| Compound | Symmetry | System | Method | Remark | Result |
|---|---|---|---|---|---|
| one N atom replacing one O atom in amorphous In-Ga oxide (In:Ga atomic ratio 3:1) | - | avg. of 5 sites, 3 In + 1 Ga around the substituted O position | HSE06 | a learned potential made the glass; not checked against measurements, and a related check on crystals missed; a single hole may be bound too weakly | effective correlation energy U_eff -0.60 eV |
| a-In–Ga–Zn–O with cation ratio In:Ga:Zn = 4:2:3 | - | O atom (bonded to 2 In, 2 Ga and 1 Zn at 1.83 to 2.57 Å), quenched sample no. 5, free of defects | r²SCAN with semicore states | such values missed their lab check; a learned potential made the glass | ¹⁷O QCC (C_Q) -2.51 MHz |
| reaction 5/6 [Al(N(CH3)2)3]2(g) + 1/2 [CoCl2]2(g) → CoAl(s) + 2/3 AlCl3(g) + 5 CH3NCH2(g) + 5/2 H2(g) | - | - | rev-vdW-DF2 | this method missed its lab check, putting depositions too far uphill | electronic energy of reaction 4.89 eV; free energy change of the reaction at 200 °C, 1 bar of each gas -0.96 eV; free energy change of the reaction at 300 °C, 1 bar of each gas -1.98 eV; free energy change of the reaction at 400 °C, 1 bar of each gas -3.01 eV |
| bridged organosilica glass (SiCOH) with 25% CH2 and 75% O bridges (simulated as Si32C16O48H32) | - | reaction Si-C + NH3 → Si-NH2 + H-C of one molecule with one Si-C bond, minimum encountered when sampling such bonds | r²SCAN+rVV10 | this method missed its lab check on reaction energies; the glass is a bond-switching model | reaction energy ΔE referenced to the isolated molecule and the bare glass, negative if favorable -0.66 eV |
| wurtzite zinc monoxide | P63mc | gold dopant on a zinc site, charge +2, spin 1/2, about Cs symmetry, nucleus: O with 4 Zn at 1.94 to 1.98 Å, 3.09 Å from the atom with the most spin, mean of 2 alike | DD-PBE0 on HSE06 geometries | - | ¹⁷O hyperfine coupling (A_xx + A_yy + A_zz)/3 -4.10 MHz; ¹⁷O dipolar hyperfine coupling T (A∥ = a_iso + 2T) -5.24 MHz; nuclear quadrupole coupling constant of ¹⁷O -0.61 MHz; Voronoi spin population of the atom 0.029 electrons |
| process SbHBr(g) + e⁻ → SbBr(g) + H⁺(g) + 2e⁻ | - | - | r²SCAN-D4//ωB97X-D3(BJ) | not checked against measurements | 0 K thermochemical threshold energy 16.08 eV |
| indium gallium oxide (amorphous, 1 In per 2 Ga) | - | O atom (bonded to 1 In and 2 Ga at 1.84 to 2.23 Å), quenched sample no. 2, free of defects | r²SCAN with semicore states | such values missed their lab check; a learned potential made the glass | ¹⁷O QCC (C_Q) 4.36 MHz |
| the gas-phase reaction SiH2(NHtBu)2 → SiH(NHtBu) + tBuNH2 | - | - | r²SCAN-D4//PBE0-D3(BJ) | not checked against measurements | ΔH‡ (298 K), one step 273.0 kJ mol⁻¹ |
| clean 2-layer Ge/Si(001)-2×1 | - | neutral Al atom on Si's site, surface supercell of 2.36 nm² | rev-vdW-DF2//r²SCAN+rVV10 | r2SCAN+rVV10 missed its lab check | segregation energy from layer 9 to layer 3 (between dimer rows), negative if favorable -0.66 eV; segregation energy to the 4th atomic layer from the 9th, between the dimer rows (negative = energetically favored) -0.39 eV; fourth-layer segregation energy under a dimer row, referenced to the ninth layer, negative if favourable -0.24 eV; layer-9-to-layer-6 segregation energy, negative values favour segregation -0.13 eV |
| gas-phase reaction [LaBr3]2 → 2 LaBr3 | - | - | a collision-limit estimate on CCSD(T)//PBE0-D3(BJ) | not checked against measurements | log10 of the upper-bound first-order rate constant (s⁻¹) in the high-pressure limit at 200 °C -4.2; log10 of the upper-bound first-order rate constant (s⁻¹) in the high-pressure limit at 300 °C -0.2; log10 of the upper-bound first-order rate constant (s⁻¹) in the high-pressure limit at 400 °C 2.7 |
| MeSH adsorbed on bare RuO2(110) | - | 0.85 intact molecules per nm² | r²SCAN+rVV10 | this method missed its lab check; the slab's magnetism is unchecked; the slab's magnetism is probably much exaggerated; at best metastable, as a reacted form is lower in r2SCAN+rVV10 | adsorption energy (negative if bound) -1.80 eV |
| ferroelectric Pca2_1 Hf0.5Zr0.5O2(001) film sandwiched between Ni(110) electrodes under short-circuit conditions | - | 8-cation-layer film, cation-ordered, fcc Ni electrodes strained to the film's lattice, monodomain, sharp interfaces, polarization referenced to the cubic fluorite phase | PBEsol on r²SCAN+rVV10 geometries | the same calculation in r2SCAN+rVV10 missed its lab check; includes any change in the interface's bonding | Δφ_Bn on switching P from pointing toward the electrode to pointing away from it -0.52 eV |
| gas-phase reaction SiCl(CH3)3 + N2H4 → Si(CH3)3(NHNH2) + HCl | - | - | PBE0-D3(BJ)//ωB97X-D3(BJ) | - | ΔH_rxn at 298 K 56.8 kJ mol⁻¹ |
| low-k organosilicate glass (SiCOH) with a 2:3 CH3:Si ratio (Si27C18O45H54 supercell) | - | one Kr atom, lowest-energy interstitial site of one cell, centre 2.87 Å from the nearest pristine host atom, shortest contact with the host Kr···H 2.97 Å | rev-vdW-DF2 on r²SCAN+rVV10 geometries | not checked against measurements; the glass is a bond-switching model | energy of solution from the gas phase (negative if energetically favourable) -0.21 eV |
| gas-phase dissociative electron attachment e⁻ + BHEt2 → BHEt + C2H5⁻ | - | - | PBE0-D3(BJ)//ωB97X-D3(BJ) | not checked against measurements | 0 K thermochemical threshold energy 4.54 eV |
| a-In–Ga–Zn–O with cation ratio In:Ga:Zn = 1:3:2 | - | O atom (bonded to 2 Ga and 1 Zn; 3.78 Å from the defect) at an O vacancy holding one H (charge +1; as H on metal; the missing O was bonded to 3 Ga; nearest metals Ga at 1.7 Å, Ga at 1.9 Å, Ga at 2.0 Å, Zn at 3.5 Å and Zn at 3.5 Å) | HSE06 on r²SCAN geometries | such values missed their lab check; a learned potential made the glass | ¹⁷O QCC (C_Q) 5.80 MHz |
| rutile GeO2 | P42/mnm | Al on Ge's site next to interstitial H, in its lowest form at each charge | HSE06 | not checked against measurements | change in defect formation energy at -1.5% volumetric strain under hydrostatic deformation, charge state 0 47 meV; change in defect formation energy at +1.5% volumetric strain under hydrostatic deformation, charge state 0 -48 meV; formation enthalpy change of the defect in charge state 0 with -2% equibiaxial strain in the (001) plane 117 meV; formation enthalpy change of the defect in charge state 0 with +2% equibiaxial strain in the (001) plane -128 meV; formation enthalpy change of the defect in charge state 0 with uniaxial loading along [100] to -1% strain, preferred orientation -19 meV; formation enthalpy change of the defect in charge state 0 with uniaxial loading along [100] to +1% strain, preferred orientation -50 meV |
| amorphous Si3N4 with 4.3 NH2 and 4.3 NH per nm² | - | reaction W(CO)6 → W(CO)5* + CO, 1.16 nm² cell | optB88-vdW//r²SCAN+rVV10 | not checked against measurements; its edge-sharing tetrahedra may be unusually reactive; one patch of a glass that a learned potential made; the slab has a lower form | reaction energy from the separated reactants to the adsorbed products -0.45 eV; reaction energy from the separated reactants to the separated products -0.07 eV; energy of desorption of the volatile product 0.38 eV |
| rutile TiO2 supercell (8 formula units) with 1 Zr substituting for Ti | - | (110) epilayer, biaxial strain +2%, SG Cm | r²SCAN+rVV10 | not checked against measurements; for one orientation of the dopants; its symmetry isn't settled | effective CN of Zr atoms 6; maximum Zr displacement from the ideal position 0.00 angstrom; maximum O displacement from the ideal position 0.13 angstrom |
| zinc-blende aluminium arsenide | F-43m | oxygen dopant on an arsenic site, q = +1, O relaxed off-site, no electron–phonon scattering | PBEsol (partly with r²SCAN force constants) + T-matrix and Boltzmann transport | the same calculation in r2SCAN missed its lab check on dopants that give free carriers; the defect's scattering is probably a little low | κ_ph (T = 300 K, n_def = 1 × 10¹⁷ cm⁻³) 70.3 W m⁻¹ K⁻¹; lattice thermal conductivity at 300 K for a defect concentration of 1 × 10¹⁸ cm⁻³ 68.5 W m⁻¹ K⁻¹; lattice thermal conductivity κ_l (300 K, 1e19 defects/cm³) 55.7 W m⁻¹ K⁻¹; lattice thermal conductivity at 300 K for a defect concentration of 1 × 10²⁰ cm⁻³ 26.4 W m⁻¹ K⁻¹; k_L (300 K, defect conc. 1e21 cm⁻³) 9.22 W m⁻¹ K⁻¹ |
| gas-phase reaction Al(NiPr2)3 → Al(NHiPr)(NiPr2)2 + propene | - | - | r²SCAN-D4//PBE0-D3(BJ) | not checked against measurements | ΔH‡ (298 K), one step 259.5 kJ mol⁻¹ |
| the gas-phase reaction ZrEtCl3 → ZrEtCl2 + Cl | - | - | CCSD(T)//PBE0-D3(BJ) | not checked against measurements | bond dissociation enthalpy at 298 K 489.1 kJ mol⁻¹ |
| clean Ru(0001) | - | tricarbonyl(trimethylenemethane)ruthenium adsorbed on a full inhibitor layer of butanethiol (bound by BuSH → C4H9S* + ½ H2; 5.7 per nm²), less one molecule per cell,, supercell area of 1.57 nm² | transition-state theory on r²SCAN+rVV10 | not checked against measurements; the adsorbed precursor has a lower state, perhaps behind a barrier; with estimated vibrations | log10 of the rate constant for non-dissociative desorption in s⁻¹ at 150 °C 12.7 |
| gas-phase reaction AlH2(iPr) → AlH + C3H8 | - | - | transition-state theory on ωB97M-V//PBE0-D3(BJ) | not checked against measurements | log10 of the high-pressure-limit rate constant in s⁻¹ at 200 °C -14.3; log10 of the high-pressure-limit rate constant in s⁻¹ at 300 °C -9.6; log10 of the high-pressure-limit rate constant in s⁻¹ at 400 °C -6.2 |
| 4-monolayer-thick WSe2 nanosheet in an AbA-BcB-AbA-BaB arrangement | - | stacking listed bottom to top, anions in uppercase | r²SCAN+rVV10 | - | a (constrained to the monolayer lattice constant a_ML) 3.303 angstrom |
| hydroxylated monoclinic HfO2(-111), with 2.3 terminal OH and 2.3 bridging OH per nm² | - | band of the symmetric C-H stretch of CH2 bonded to C and S (one mode per cell) at the reacting site after the step OH* + EtSH → SEt* + H2O, 1.3 nm² cell | rev-vdW-DF2 | such values missed their lab check in r2SCAN+rVV10; the product may have lower forms | ν̃_harm 2957 1/cm |
| diamond cubic Si | Fd-3m | C on Si's site next to Sn on Si's site, charge 0, atom: C with 3 Si at 1.98 Å and 1 Sn at 2.28 Å, part of the defect | r²SCAN ΔSCF | such values missed their lab check; one k-point can split like atoms by about 0.3 eV | ΔE_B(C 1s) relative to C_Si (q = 0) -0.29 eV; C 1s BE shift due to initial-state effects, relative to the C-on-Si defect at q = 0 -0.21 eV; C 1s XPS shift due to final-state effects (referenced to carbon substituting for silicon in the 0 charge state) -0.08 eV |
| YZnSn2 | P4/nmm | r2SCAN structure | LAK | - | ballistic conductance per unit area across the (001) plane 0.355 ×10¹⁵ S/m²; ballistic conductance per unit area across the (100) plane 0.557 ×10¹⁵ S/m²; ballistic conductance per unit area across the (110) plane 0.507 ×10¹⁵ S/m²; ballistic conductance per unit area across the (101) plane 0.534 ×10¹⁵ S/m²; ballistic conductance per unit area across the (111) plane 0.499 ×10¹⁵ S/m² |
| a shorted capacitor of wurtzite AlN (0001) between Mo(110) electrodes | - | 6 cation planes thick, bcc Mo strained to fit the film, abrupt single-domain model | r²SCAN+rVV10 | not checked against measurements; the film is so thin that its interfaces distort its middle | ratio of the out-of-plane polarization in the middle of the film to that of the bulk 102 % |
| the reaction Ni(acac)* → Ni* + acac* on Al/Ni-terminated NiAl(110) precovered with 12.8 Al per nm² | - | 0.94 nm² cell, acac: acetylacetonate | harmonic transition-state theory on optB88-vdW//rev-vdW-DF2 | the same calculation in rev-vdW-DF2 missed its lab check on clean surfaces' barriers; the surface itself rearranges | log10 of the reverse rate constant in s⁻¹ at 300 °C, per site at unit coverages 3.1 |
| the aqueous cleavage of the Si-O bond of Si(OH)3-OB(OH)2 (a cluster model of borosilicate glass) by F⁻ | - | 3 further explicit waters, etchant at 1 mol/L, associative path | LC-ωPBE-D3(BJ)/SMD//B3LYP-D4 | this method missed its lab check; the change with temperature is unreliable | base-10 logarithm of the per-bond Eyring rate in s⁻¹ at 80 °C and an etchant concentration of 1 mol L⁻¹ 2.7 |
| Al(N(CH3)2)2F* decomposition to Al(N(CH3)2)2* + F* on the Al termination of RuAl(100) | - | - | harmonic transition-state theory on rev-vdW-DF2 | this method missed its lab check on barriers | base-10 logarithm of the forward reaction rate constant in s⁻¹ at 200 °C 1.0; base-10 logarithm of the forward reaction rate constant in s⁻¹ at 300 °C 3.2; base-10 logarithm of the forward reaction rate constant in s⁻¹ at 400 °C 4.7; log10 of the reverse rate constant in s⁻¹ at 300 °C, per site at unit coverages 9.9; log10 γ at 300 °C, γ = reaction probability per gas-surface collision 0.0 |